GaN, manganese incorporated on the gallium sublattice paired with phosphorus incorporated on the nitrogen sublattice (Mn_Ga–P_N), charge +1, spin 3/2, about Cs symmetry, nucleus: Ga with 4 N at 1.93 to 1.98 Å, 3.28 Å from the atom with the most spin, mean of 2 alike
functional: r²SCAN on HSE06 geometries
remark: the isotropic part lacks core polarization; in a test radical the isotropic part was over 25% off the all-electron value
isotropic hyperfine parameter a(⁶⁹Ga): 33.3 MHz
⁶⁹Ga anisotropic hyperfine parameter b (A∥ = a + 2b): 1.87 MHz

zinc-blende GaAs (F-43m), O on As's site next to Te on As's site, charge +1, spin 1/2, about C1 symmetry, nucleus: Ga with 4 As at 2.45 Å, 4.05 Å from the atom with the most spin, the lower in isotropic coupling's size of 2 such
functional: PBEsol on HSE06 geometries
remark: this charge is never the stable one; the isotropic part lacks core polarization
isotropic hyperfine parameter a(⁶⁹Ga): 112 MHz
⁶⁹Ga anisotropic hyperfine parameter b (A∥ = a + 2b): 4.37 MHz

beta-Ga2O3 (C2/m), Be on Ga's site next to C on O's site, charge 0, spin 1/2, on the Ga site with 4 O at a mean 1.84 Å and the O site with 3 Ga at a mean 1.87 Å, about C1 symmetry, nucleus: Ga with 4 O at 1.81 to 2.01 Å, 2.83 Å from the atom with the most spin
functional: DD-PBE0 on HSE06 geometries
remark: this charge is never the stable one; the isotropic part lacks core polarization
isotropic hyperfine parameter a(⁶⁹Ga): 87.4 MHz
⁶⁹Ga anisotropic hyperfine parameter b (A∥ = a + 2b): 5.99 MHz

GaP, magnesium incorporated on the gallium sublattice paired with a vacant phosphorus site (Mg_Ga–Va_P), charge -1, spin 1/2, about Cs symmetry, nucleus: Ga with 3 P at 2.38 to 2.46 Å, 3.62 Å from the atom with the most spin, mean of 2 alike
functional: PBEsol on HSE06 geometries
remark: the isotropic part lacks core polarization
isotropic hyperfine parameter a(⁶⁹Ga): 325 MHz
⁶⁹Ga anisotropic hyperfine parameter b (A∥ = a + 2b): 8.89 MHz

InGaZnO4 (P2/m), rhodium incorporated on the gallium sublattice (Rh_Ga), Ga and Zn ordered in rows, charge -1, spin 1/2, about Cs symmetry, nucleus: Ga with 5 O at 1.87 to 2.15 Å, 5.51 Å from the atom with the most spin
functional: PBEsol on HSE06 geometries
remark: rough, as it's sensitive to the k-mesh; the isotropic part lacks core polarization
isotropic hyperfine parameter a(⁶⁹Ga): 10.8 MHz
⁶⁹Ga anisotropic hyperfine parameter b (A∥ = a + 2b): 0.57 MHz

MgO, gallium incorporated on the magnesium sublattice paired with nitrogen incorporated on the oxygen sublattice (Ga_Mg–N_O), charge +1, spin 1/2, about C2v symmetry, nucleus: Ga with 1 N at 1.99 Å and 5 O at 2.02 to 2.06 Å, part of the defect, 1.99 Å from the atom with the most spin
functional: r²SCAN on HSE06 geometries
remark: the isotropic part lacks core polarization; in a test radical the isotropic part was over 25% off the all-electron value
isotropic hyperfine parameter a(⁶⁹Ga): -107 MHz
⁶⁹Ga anisotropic hyperfine parameter b (A∥ = a + 2b): 1.06 MHz